DFT results

| Crystal | Space group | System | Method | Remark | Result |
|---|---|---|---|---|---|
| ZnInAlF6 | Imma | holes | r2SCAN+SOC | The holes are so heavy that they may hop rather than move in bands, which the calculation assumes | Seebeck coefficient at 900 K (doping 1e+18 per cm³) 826 μV/K; Seebeck coefficient at 900 K (doping 1e+19 per cm³) 627 μV/K; Seebeck coefficient at 900 K (doping 1e+20 per cm³) 429 μV/K; Seebeck coefficient at 900 K (doping 1e+21 per cm³) 228 μV/K |
| Rh₃ZrB | No. 221 | conduction-band electrons | HSE06+SOC | - | Seebeck coefficient at 900 K (doping 1e+18 per cm³) -1 μV/K; Seebeck coefficient at 900 K (doping 1e+19 per cm³) -4 μV/K; Seebeck coefficient at 900 K (doping 1e+20 per cm³) -31 μV/K; Seebeck coefficient at 900 K (doping 1e+21 per cm³) -55 μV/K |
| SnK₂As₂S₆ | No. 147 | conduction-band electrons | r2SCAN+SOC | - | Seebeck coefficient at 900 K (doping 1e+18 per cm³) -574 μV/K; Seebeck coefficient at 900 K (doping 1e+19 per cm³) -377 μV/K; Seebeck coefficient at 900 K (doping 1e+20 per cm³) -192 μV/K; Seebeck coefficient at 900 K (doping 1e+21 per cm³) -50 μV/K |
| C₁₆H₁₄CdN₆S₄ | No. 2 | hole transport | r2SCAN+SOC | The holes are so heavy that they may hop rather than move in bands, which the calculation assumes | Seebeck coefficient at 900 K (doping 1e+18 per cm³) 811 μV/K; Seebeck coefficient at 900 K (doping 1e+19 per cm³) 612 μV/K; Seebeck coefficient at 900 K (doping 1e+20 per cm³) 414 μV/K; Seebeck coefficient at 900 K (doping 1e+21 per cm³) 214 μV/K |
| Li₂NaBP₂O₈ | No. 2 | hole transport | r2SCAN+SOC | - | Seebeck coefficient at 900 K (doping 1e+18 per cm³) 817 μV/K; Seebeck coefficient at 900 K (doping 1e+19 per cm³) 618 μV/K; Seebeck coefficient at 900 K (doping 1e+20 per cm³) 420 μV/K; Seebeck coefficient at 900 K (doping 1e+21 per cm³) 226 μV/K |
| KNaTeO₃·3H₂O | No. 159 | conduction-band electrons | HSE06+SOC | - | Seebeck coefficient at 900 K (doping 1e+18 per cm³) -739 μV/K; Seebeck coefficient at 900 K (doping 1e+19 per cm³) -541 μV/K; Seebeck coefficient at 900 K (doping 1e+20 per cm³) -342 μV/K; Seebeck coefficient at 900 K (doping 1e+21 per cm³) -142 μV/K |
| W₃Sc₂Ba₆O₁₈ | No. 166 | conduction-band electrons | r2SCAN+SOC | - | Seebeck coefficient at 900 K (doping 1e+18 per cm³) -779 μV/K; Seebeck coefficient at 900 K (doping 1e+19 per cm³) -581 μV/K; Seebeck coefficient at 900 K (doping 1e+20 per cm³) -382 μV/K; Seebeck coefficient at 900 K (doping 1e+21 per cm³) -177 μV/K |
| zinc tantalate | No. 44 | hole transport | HSE06+SOC | - | Seebeck coefficient at 900 K (doping 1e+18 per cm³) 776 μV/K; Seebeck coefficient at 900 K (doping 1e+19 per cm³) 578 μV/K; Seebeck coefficient at 900 K (doping 1e+20 per cm³) 381 μV/K; Seebeck coefficient at 900 K (doping 1e+21 per cm³) 190 μV/K |
| CuGeSiP₃ | No. 8 | conduction-band electrons | HSE06+SOC | - | Seebeck coefficient at 900 K (doping 1e+18 per cm³) -68 μV/K; Seebeck coefficient at 900 K (doping 1e+19 per cm³) -184 μV/K; Seebeck coefficient at 900 K (doping 1e+20 per cm³) -248 μV/K; Seebeck coefficient at 900 K (doping 1e+21 per cm³) -112 μV/K |
| RuSr₂H₆ | No. 225 | hole transport | r2SCAN+SOC | The holes are so heavy that they may hop rather than move in bands, which the calculation assumes | Seebeck coefficient at 900 K (doping 1e+18 per cm³) 971 μV/K; Seebeck coefficient at 900 K (doping 1e+19 per cm³) 773 μV/K; Seebeck coefficient at 900 K (doping 1e+20 per cm³) 575 μV/K; Seebeck coefficient at 900 K (doping 1e+21 per cm³) 378 μV/K |
| CdSeO₄·H₂O | No. 14 | conduction-band electrons | r2SCAN+SOC | - | Seebeck coefficient at 900 K (doping 1e+18 per cm³) -531 μV/K; Seebeck coefficient at 900 K (doping 1e+19 per cm³) -334 μV/K; Seebeck coefficient at 900 K (doping 1e+20 per cm³) -153 μV/K |
| Sr3In5 | Cmcm | holes | HSE06+SOC | - | Seebeck coefficient at 900 K (doping 1e+18 per cm³) 19 μV/K; Seebeck coefficient at 900 K (doping 1e+19 per cm³) 19 μV/K; Seebeck coefficient at 900 K (doping 1e+20 per cm³) 19 μV/K; Seebeck coefficient at 900 K (doping 1e+21 per cm³) 14 μV/K |
| rubidium germanium trichloride | No. 11 | hole transport | HSE06+SOC | - | Seebeck coefficient at 900 K (doping 1e+18 per cm³) 784 μV/K; Seebeck coefficient at 900 K (doping 1e+19 per cm³) 586 μV/K; Seebeck coefficient at 900 K (doping 1e+20 per cm³) 387 μV/K; Seebeck coefficient at 900 K (doping 1e+21 per cm³) 187 μV/K |
| Pb₂C₂O₄Cl₂ | No. 12 | conduction-band electrons | r2SCAN+SOC | - | Seebeck coefficient at 900 K (doping 1e+18 per cm³) -785 μV/K; Seebeck coefficient at 900 K (doping 1e+19 per cm³) -587 μV/K; Seebeck coefficient at 900 K (doping 1e+20 per cm³) -388 μV/K; Seebeck coefficient at 900 K (doping 1e+21 per cm³) -188 μV/K |
| Sr₆Se₅ | No. 12 | hole transport | HSE06+SOC | - | Seebeck coefficient at 900 K (doping 1e+18 per cm³) -351 μV/K; Seebeck coefficient at 900 K (doping 1e+19 per cm³) -143 μV/K; Seebeck coefficient at 900 K (doping 1e+20 per cm³) 348 μV/K; Seebeck coefficient at 900 K (doping 1e+21 per cm³) 172 μV/K |
| DyAgTe2 | P-421m | electrons | r2SCAN+SOC | The undoped crystal's own electrons and holes change the coefficient by 10 μV/K or more up to 10¹⁸ per cm³ at 900 K, and the second set's often at heavier doping and lower temperature too. Those values hang on the gap, and on giving electrons and holes the same relaxation time. r2SCAN usually makes a gap too narrow. In the DFT code and without spin-orbit coupling, HSE06 gives these bands a gap of 1.42 eV | Seebeck coefficient at 900 K (doping 1e+18 per cm³) -629 μV/K; Seebeck coefficient at 900 K (doping 1e+19 per cm³) -473 μV/K; Seebeck coefficient at 900 K (doping 1e+20 per cm³) -284 μV/K; Seebeck coefficient at 900 K (doping 1e+21 per cm³) -130 μV/K |